With r²SCAN, we obtain for RaPd2 (Fd-3m) (element: H) a mean binding energy of hydrogen atoms occupying interstitial voids of 0.38 eV per atom, a volumetric swelling on hydrogen uptake of 5.1 %, a number of H atoms inserted per formula unit of 0.5, an E_hull of the H-filled phase (that phase excluded from the hull) of -6 meV/atom and a volume increment on hydrogen uptake, ΔV/N_H of 6.9 Å3. Calculations on hexagonal CmPdAl (P-62m) with r²SCAN yield a D_calc of 10.30 g/cm^3, a decomposition energy ΔEd (compound minus competing phases) of -34 meV/atom, a cohesive energy of 4.63 eV per atom and a N(EF) of 0.52 per eV per atom. Calculations on TlIF6 (R3) with G0W0 with spin-orbit coupling yield a calculated bandgap energy of 6.99 eV. With r²SCAN, we obtain for triclinic Ga1 Mn1 O5 Sr2 (P1) a D_calc of 5.26 g/cm^3, a decomposition energy ΔEd (compound minus competing phases) of 48 meV/atom and a cohesive energy of 5.22 eV per atom. Calculations on rhombohedral Ag1 La2 Rb1 Se4 (R-3m) with r²SCAN yield an atomic volume of 30.1 Å^3/atom. Calculations on monoclinic Bi1 La1 O6 Ra2 (C2/m) with HSE06 with spin-orbit coupling yield a bandgap calculated using HSE06 with SOC of 3.64 eV, a HSE06 spin-splitting energy ΔE at the VBM of 0.000 meV, a HSE06 valence-band-edge Rashba constant of 0.00 eV Å, a HSE06 spin splitting at the conduction band minimum of 0.000 meV, a Rashba parameter at the conduction band minimum (HSE06) of 0.00 eV Å and a ΔE_valley (VBM, HSE06) of 0.000 meV. Calculations on triclinic Ag1 Fe3 Se5 (P1) with HSE06 yield a calculated smallest direct gap of 1.60 eV and a D_calc of 4.95 g/cm^3. With r²SCAN, we obtain for monoclinic Ba1 Bi2 Ga1 Rb1 (C2/m) an E_f of -0.66 eV per atom. With r²SCAN, we obtain for orthorhombic K1 La1 O6 Tc2 (Cmmm) a magnetic moment of 0.00 μ_B/atom. Calculations on cubic K4 Sn1 (Im-3m) with r2SCAN+rVV10 yield a D_calc of 1.56 g/cm^3, a cohesive energy of 1.49 eV per atom and a N(EF) of 0.157 per eV per atom. With r²SCAN, we obtain for triclinic O6 Po1 Sr2 Tl1 (P-1) a magnetic moment of 0.00 μ_B/atom. Calculations on cubic Fe4 La1 Y1 (F-43m) with r²SCAN yield a maximum local magnetic moment of 2.63 μ_B, a spontaneous magnetization of 0.91 T and a magnitude of the spin polarisation of the Fermi-level density of states of 78 %. With r2SCAN+rVV10, we obtain for Cs3AlO3 (C2/m) an E_f of -2.16 eV per atom. With G₀W₀@r2SCAN, we obtain for orthorhombic As1 La1 S1 (Pnma) (start: r²SCAN) a lowest direct r2SCAN+G0W0 bandgap of 0.87 eV and a r2SCAN-based G0W0 direct–fundamental gap difference of 0.00 eV. With LDA, we obtain for tetragonal Hf3 Mn1 N3 (P4/mmm) (compare: mixture) a V_LDA of 11.27 Å^3/atom, a LDA formation energy of -1.795 eV per atom and a LDA max. site moment of 0.54 μ_B. With r²SCAN, we obtain for RbMn2P2H (Cmcm) a magnetic energy difference ΔE = E_other − EFM (lowest-energy other order) of -524 meV per magnetic atom. Calculations on cubic Bi1 Gd1 Pd6 (Fm-3m) with PBE yield an atomic volume of 17.7 Å^3/atom. With r²SCAN, we obtain for tetragonal Ag1 La1 O1 Se1 (P4/nmm) a calculated bandgap energy of 1.67 eV. With r2SCAN+rVV10, we obtain for rhombohedral Li5 Pr1 Sb3 Zn1 (R3m) a D_calc of 4.95 g/cm^3 and a N(EF) of 0.186 per eV per atom. With r2SCAN+rVV10, we obtain for orthorhombic ordered Mg0.5Cd0.5Se0.25S0.75 (Pmc21) an E_f of -1.19 eV per atom. With r2SCAN+U, we obtain for monoclinic Ba1 Mo2 O4 (P21/m) an atomic volume of 15.6 Å^3/atom. Calculations on tetragonal K1 Pt4 Sn2 (I4/mcm) with PBE yield an E_f of -0.36 eV per atom. With HSE06, we obtain for cubic ordered Cs0.5Rb0.5NiF3 (Fm-3m) a calculated smallest direct gap of 6.08 eV and a D_calc of 5.22 g/cm^3. Calculations on hexagonal Pa3 Tc3 Th4 (P63mc) with r²SCAN yield a shear modulus of 31 GPa and a Young modulus of 82 GPa.